Calculated properties

Task: estimate the HISS + one-dimensional multiphonon theory with HSE06 coupling result for Co on the Al site in rhombohedral LaAlO₃ (R3̄c) (spin-polarized, total moment 2 μB at charge state 0 and 3 μB at charge state -1, not the lowest-energy structure but a metastable one at charge state 0) (remark: a lower electronic state was found; from an extrapolated curve; other routes probably dominate; such values missed their lab check badly, and real capture can be far faster).
Answer: σp (direct multiphonon, 300 K, q = -1) 2.6e-17 cm²

Task: estimate the GGA-PBEsol result for Mg diffusion within the Σ5 symmetric tilt grain boundary with (210) boundary plane and [001] tilt axis in fcc Cu (remark: the same calculation in r2SCAN missed its lab check).
Answer: ΔE_sub of Mg relative to the most stable Mg state there 0.16 eV, substitutional magnesium–copper vacancy pair energy relative to the most stable magnesium state there 0.00 eV and energy difference between the Mg interstitial or interstitialcy and the most stable state of Mg there 0.33 eV

Task: estimate the GGA-PBEsol result for (Ga, Y)-codoped w-AlN with Ga on 8.33% and Y on 8.33% of cation sites (zero stress, one Al₄₀Ga₄Y₄N₄₈ SQS supercell, coherent switching path through the planar layered-hexagonal structure).
Answer: half of the polarisation reversal 2P_s along the c-axis 127.2 μC cm⁻²

Q: What does r²SCAN+rVV10 give for a C atom (bonded to 2 O and C) of intact adsorbed acetic acid on a-Ta₂O₅ (4.7 OH/nm²) (adsorbed at an areal density of 0.79/nm²) (remark: one small patch, and a learned potential made the glass; the surface is metastable, as it has a lower form; at best metastable, as a reacted form is lower)?
A: The min. C-O bond distance is 1.24 Å, the largest bond length d(C–O) is 1.31 Å, the bonded C–C distance is 1.49 Å and the vertical distance above the highest heavy atom of the adsorbate-free surface is -1.4 Å.

Task: estimate the HSE06 on r²SCAN geometries result for an O atom (bonded to 1 Ga and 2 Zn; to 2 Ga and 2 Zn without the defect; 2.51 Å from the defect) at an O vacancy with one H 3.0 Å away (charge -1; as H on metal; the missing O was bonded to 2 Ga and 2 Zn; the metals nearest to the vacant site are Ga at 1.1 Å, Ga at 1.7 Å, Zn at 2.5 Å, Ga at 3.2 Å and Zn at 3.4 Å) in Ga-Zn-O in the amorphous phase (Ga:Zn at. ratio 2:1) (remark: such values missed their lab check; a learned potential made the glass; metals trap two of the electrons; includes a lasting rearrangement of the glass).
Answer: ¹⁷O C_Q 4.56 MHz

Task: estimate the PBE0-D3(BJ)/SMD//B3LYP-D4 result for the aqueous cleavage of the Si-N bond of Si(OH)3-NHSiH3 (a cluster model of silicon nitride) by water (1 further explicit water, in pure water, associative path) (remark: this method missed its lab check; ωB97M-V's Si-N barriers are far below those from measured etch rates).
Answer: Gibbs free energy barrier at 25 °C (largest rise from the reactants or any preceding minimum) 91.6 kJ/mol and log10(k_Eyring/s⁻¹) per bond at 25 °C in pure water -3.3

Q: What does LAK on r²SCAN geometries give for an O atom (bonded to 2 In, 1 Ga and 1 Zn at 1.98 to 2.11 Å) in amorphous In-Ga-Zn oxide (In:Ga:Zn = 3:2:1) (defect-free, quenched sample 8) (remark: such values missed their lab check; a learned potential made the glass)?
A: The ¹⁷O C_Q is 4.00 MHz.

Task: estimate the PBEsol on HSE06 geometries result for S on the N site neighboring the Al vacancy in AlN (charge -1, spin 1/2, about C1 symmetry, nucleus: Al with 3 N at 1.86 to 1.88 Å and 1 S at 2.23 Å, 5.16 Å from the atom with the most spin).
Answer: ²⁷Al quadrupolar coupling constant 7.70 MHz and atomic spin population (Voronoi partitioning) 0.011 electrons

Task: estimate the binary-encounter-Bethe (BEB) theory on Hartree-Fock orbitals with an ωB97M-V threshold result for gaseous Hf(NMe2) (name: (dimethylamido)hafnium) (remark: not checked against measurements).
Answer: electron-impact total ionization cross section (TICS) at 8 eV 1.40 Å²

Q: What does r²SCAN give for substitutional Cu at a Si site of the coincidence interface joining Si-terminated CoSi₂(111) to body-centred cubic Ta(110) (lowest-energy site, 1 solute per 1.22 nm², 5:8 coincidence of surface cells, 24.7° rotation, Ta strained 0.5% and -1.5%) (remark: an idealized interface, with no sites tried inside the Ta)?
A: The nearest Si neighbour distance from the Cu solute is 2.35 Å, the nearest Co neighbour distance from the Cu solute is 2.44 Å, the Bader charge of the copper solute is -0.08 e and the Cu solute Voronoi volume is 12.9 Å³.

Q: What does DD-RSH-CAM give for interstitial Si in Ge4SeS3 (P-1) (an ordered alloy) (remark: a lower state may be missing; a further charge may be stable; this method missed its lab check)?
A: The lowest stable defect charge state is -2 e.

Task: estimate the GGA-PBEsol result for the band of the rock of CH3 bonded to Si (the highest in wavenumber of 3 such; one mode per cell) at the reacting site after the step O-H* + O-SiMe2(NMe2)* → (O)2SiMe2* + HNMe2 (earlier: SiMe2(NMe2)2 binds at O-H and loses NMe2 as HNMe2) on hydroxylated α-Al₂O₃(0001) slab bearing 15.3 bridging OH per square nanometer of surface (simulation cell of 1.4 nm²) (remark: such values missed their lab check in r2SCAN+rVV10; the product may have lower forms).
Answer: harmonic vibrational wavenumber ν̃ 821 cm^-1

Q: What does LAK on r²SCAN geometries give for a Zn atom (neighbours O at 1.89, 1.93, 2.10 and 2.12 Å; nearest metal Zn at 2.89 Å; 2.23 Å from the defect) at an O vacancy holding one H (charge 0; as H on metal; the missing O was bonded to 1 In and 2 Zn; nearest metals Zn at 1.9 Å, In at 2.2 Å, Zn at 2.2 Å, In at 2.8 Å and Zn at 3.1 Å) in amorphous In-Ga-Zn oxide (In:Ga:Zn = 2:1:3) (remark: a learned potential made the glass; it may ionize in a larger cell; this form is never the stable one in HSE06)?
A: The s-projected atomic spin population (PAW sphere) is 0.002 electrons, the spin-up minus spin-down p occupancy of the atom's PAW sphere is 0.017 electrons and the d-projected spin population within the atomic PAW sphere is 0.021 electrons.

Q: What does RPBE//r²SCAN+rVV10 give for the reaction Sn (second layer) + Ge (top layer) → Sn (top layer) + Ge (second layer) (direct exchange between the top two layers; the two bonded atoms swap places directly, with no adatom or vacancy to help) on clean Si(001)-2×1 whose outermost atomic layer is Ge (surface supercell of 2.36 nm²) (remark: not checked against measurements; a bare dimer is flat rather than buckled in some state; may be too high, as neighbouring dimers tilt alike at a saddle)?
A: The activation energy (largest minimum-to-saddle rise) is 1.08 eV and the back-reaction barrier (largest minimum-to-saddle climb) is 1.34 eV.

Task: estimate the optB88-vdW//rev-vdW-DF2 result for the reaction CH3CH2OH* → CH2CH2OH* + H* on Mo(110) precovered with 4.5 N(CH3)2 per nm² (1.12 nm² cell) (remark: the same calculation in rev-vdW-DF2 missed its lab check on clean surfaces' barriers; the layer rearranges into a higher form than its reference, and a lower one may exist).
Answer: intrinsic activation energy of the surface step, from the adsorbed reactant 1.03 eV, reverse activation barrier from the separately adsorbed products 1.04 eV and transition-state energy relative to the gas-phase reactant 0.56 eV

Task: estimate the r²SCAN result for BeSe (F4̄3m) (sheared along [11̄0] on (111), cell otherwise free to relax).
Answer: normal strain εn across the shear plane at γ = 21% 0.8 %, normal strain εn across the shear plane at γ = 24.5% 0.9 %, normal strain εn across the shear plane at γ = 28% 0.9 %, normal strain εn across the shear plane at γ = 31.5% 1.0 %, normal strain εn across the shear plane at γ = 35% 1.1 % and normal strain εn across the shear plane at γ = 36.8% 1.4 %

Q: What does HSE give for Cr on the Al site in AlAs (ground-state configuration in each charge state) (remark: not checked against measurements)?
A: The change in charged-state formation energy at EF = VBM, q = -1, hydrostatic ΔV/V = -1.5% is 34 meV, the change in charged-state formation energy at EF = VBM, q = -1, hydrostatic ΔV/V = +1.5% is -36 meV, the change in defect formation energy at -2% biaxial strain in the (001) plane, most favorable orientation, charge state -1, Fermi level at the VBM is -95 meV, the change in defect formation energy at +2% biaxial strain in the (001) plane, most favorable orientation, charge state -1, Fermi level at the VBM is -292 meV, the formation enthalpy change of the defect in charge state -1 with uniaxial loading along [110] to -1% strain, preferred orientation, Fermi energy at the valence-band edge is -69 meV and the formation enthalpy change of the defect in charge state -1 with uniaxial loading along [110] to +1% strain, preferred orientation, Fermi energy at the valence-band edge is -71 meV.

Q: What does r²SCAN+rVV10 give for a gain peak (mostly the O-H stretch of OH bonded to Hf and Si) in the infrared difference spectrum (after less before, reacting groups only, field normal to the surface, 20 cm-1 line width) of the step Hf-O-H* + Hf(NMe2)4 → Hf-O-Hf(NMe2)3* + HNMe2 (earlier: HfCl4 binds at O-H and loses Cl as HCl, then H2O replaces the grafted group's Cl with OH, releasing HCl (three times)) on α-cristobalite SiO2(101) with 4.9 single silanols per nm² (1.6 nm² cell) (remark: not checked against measurements; the product may have lower forms)?
A: The increase in infrared intensity per cell (equivalent single line of the same height) is 17 km/mol.

Task: estimate the TASK on r²SCAN geometries result for SiGe (F-43m) with Mg replacing 1.56% of the Si atoms (3.7×10²⁰ cm⁻³) (ordered alloy, neutral dopants in a periodic supercell, undoped r2SCAN lattice parameters, without SOC) (remark: not checked against measurements; its carriers are neither clearly free nor bound).
Answer: total spin moment per impurity 0.20 μ_B, local magnetic moment of Mg 0.01 μ_B and spin magnetic moment on the atoms coordinating Mg 0.05 μ_B

Task: estimate the r²SCAN-D4//ωB97X-D3(BJ) result for the gas-phase dissociative ionization e⁻ + BMe2(tBu) → BMe2⁺ + tBu + 2 e⁻ (remark: not checked against measurements).
Answer: thermochemical threshold at 0 K 9.64 eV

Task: estimate the HSE06 ΔSCF on r²SCAN geometries result for B on Mg's site next to N on O's site in MgO (Fm-3m) (charge -2, atom: N with 1 B at 1.34 Å and 5 Mg at 2.07 to 2.18 Å, part of the defect) (remark: such values missed their lab check).
Answer: N 1s binding energy minus that of nitrogen substituting for oxygen in charge state -1 1.74 eV

Q: What does LC-ωPBE-D3(BJ)/SMD//B3LYP-D4 give for the aqueous cleavage of the Si-O bond of Si(OSiH3)2(O⁻)-OSiH3 (a cluster model of SiO2 in an alkali) by acid hydrolysis with H3O⁺ (3 further explicit waters, etchant at 1 mol/L, associative path) (remark: this method missed its lab check)?
A: The Gibbs free energy barrier at 25 °C (largest rise from the reactants or any preceding minimum) is 66.7 kJ/mol and the log10 of the pseudo-first-order Eyring rate constant per bond in s⁻¹ at 25 °C and 1 mol/L etchant is 1.1.

Task: estimate the r²SCAN+rVV10//rev-vdW-DF2 result for SiH2Cl2 adsorbed on Rh(100) (remark: the same calculation in rev-vdW-DF2 missed its lab check; some starts fell apart, so it may be short-lived).
Answer: binding energy to the surface (negative if bound) -0.87 eV and E_f [HCl(g)/SiH₄(g)/H₂(g) reference] -2.53 eV

Task: estimate the HSE06 on r²SCAN+rVV10 geometries result for monoclinic Hf₀.₅Zr₀.₅O₂, space group P21/c, doped with lanthanum (12.5% of cation sites) and containing 3.12% compensating oxygen vacancies (epitaxial constraint: polar phase (001), biaxial strain +2%, orientation of lowest energy for this phase, 1 SQS, Hf₁₄Zr₁₄La₄O₆₂) (remark: not checked against measurements; the polar phase is strongly distorted).
Answer: total energy relative to the ferroelectric orthorhombic (Pca2_1) film -47.8 meV per formula unit